Task: estimate the r2SCAN+rVV10 result for a surface O atom (bonded to H and 2 Al, and to Al of the adsorbate; 0.1 Å above the adsorbate-free surface's top heavy atom) beside the adsorbed product of the step (O)2AlCl* + H2O → (O)2Al(OH)* + HCl (earlier: AlCl3 monomer binds at O-H and loses Cl as HCl, then the grafted group loses Cl as HCl to another O-H) on hydroxylated α-Al2O3(0001), with 15.3 bridging OH per nm² (coverage 0.73 per nm²) (remark: the product may have lower forms).
Answer: d(O–H) 0.97 Å, d_min(O–Al) 1.88 Å, O-Al bond length (max) 2.11 Å and d(O–Al_ads) 1.86 Å

Q: What does r2SCAN+rVV10 give for a surface O atom (bonded to H and Ge, and to Hf of the adsorbate; 0.1 Å above the adsorbate-free surface's top heavy atom) beside reacted HfCl4 (split into Cl3HHfO (with OH from the slab, on O) and Cl (on Ge)) on Ge(100)-(2×1), with one OH and one H on each dimer, and every OH on the same side of the row (coverage 0.78 per nm²) (remark: other products may be lower)?
A: The d(O–H) is 0.97 Å, the d(O–Ge) is 1.88 Å and the d(O–Hf_ads) is 2.23 Å.

Q: What does r2SCAN+rVV10 give for a surface O atom (bonded to H and 2 Hf; donating an H bond to O; 0.2 Å above the adsorbate-free surface's top heavy atom) beside reacted H2O (split into OH (on Hf) and H (on O)) on pristine surface of amorphous HfO₂ (adsorbed at an areal density of 0.84/nm²) (remark: one small patch, and a learned potential made the glass; other products may be lower)?
A: The d(O–H) is 1.01 Å, the d_min(O–Hf) is 2.12 Å, the O-Hf bond length (max) is 2.13 Å and the H-to-acceptor separation in the H bond donated to oxygen is 1.62 Å.

Q: What does r2SCAN+rVV10 give for an O atom (bonded to H, and to Si of the surface) of intact adsorbed OH on amorphous SiO2 with 4.1 Si-CH3 per nm² (coverage 0.69 per nm²) (remark: one small patch, and a learned potential made the glass; at best metastable, as a reacted form is lower; a bond of the surface opens)?
A: The d(O–H) is 0.96 Å, the r(O_ads–Si_surf) is 1.63 Å and the height along the surface normal, measured from the adsorbate-free slab's topmost heavy atom is 0.3 Å.

Task: estimate the r2SCAN+rVV10 result for a surface O atom (bonded to H and Zr, and to Si of the adsorbate; 0.9 Å above the adsorbate-free surface's top heavy atom) beside intact adsorbed SiH3(NiPr2) on hydroxylated monoclinic ZrO₂(1̄11) surface (4.5 bridging OH/nm²) (adsorbed at an areal density of 0.75/nm²) (remark: a bond of the surface opens).
Answer: d(O–H) 0.96 Å, d(O–Zr) 2.22 Å and d(O–Si_ads) 1.83 Å

Q: What does r2SCAN+rVV10 give for an O atom (bonded to H and C; donating an H bond to O) of intact adsorbed HCOOH on chlorinated rutile TiO2(110), with 2.6 terminal Cl and 2.6 bridging Cl per nm² (adsorbed at an areal density of 0.87/nm²)?
A: The d(O–H) is 1.02 Å, the d(O–C) is 1.28 Å, the H-to-acceptor separation in the H bond donated to oxygen is 1.55 Å and the height along the surface normal, measured from the adsorbate-free slab's topmost heavy atom is 0.9 Å.

Task: estimate the r2SCAN+rVV10 result for a surface O atom (bonded to H and Ta, and to Hf of the adsorbate; donating an H bond to O; 1.1 Å below the adsorbate-free surface's top heavy atom) beside the adsorbed product of the step O-Hf(NEtMe)3* + H2O → O-Hf(NEtMe)2(OH)* + HNEtMe (earlier: Hf(NEtMe)4 binds at O-H and loses NEtMe as HNEtMe) on amorphous Ta₂O₅ surface at a coverage of 4.7 OH per nm² (adsorbed at an areal density of 0.79/nm²) (remark: one small patch, and a learned potential made the glass; the surface is metastable, as it has a lower form; the product may have lower forms).
Answer: d(O–H) 0.97 Å, d(O–Ta) 2.08 Å, d(O–Hf_ads) 2.15 Å and H-to-acceptor separation in the H bond donated to oxygen 2.18 Å

Task: estimate the r2SCAN+rVV10 result for an O atom (in C4H10O3P; bonded to H and P) of reacted BuPO3H2 (split into C4H10O3P (on Ti) and H (on Ti)) on bare TiN(100) (coverage 0.56 per nm²) (remark: other products may be lower).
Answer: d(O–H) 1.05 Å, d(O–P) 1.57 Å and height along the surface normal, measured from the adsorbate-free slab's topmost heavy atom 3.0 Å